PET-MAD-S 1.6 (machine-learned potential) predicts that C5Si7 (space group P3m1) (+5.4% shear strain between [1-100] and [0001]) has an elastic strain energy of 11.13 meV atom⁻¹ and a shear stress of 5.710 GPa.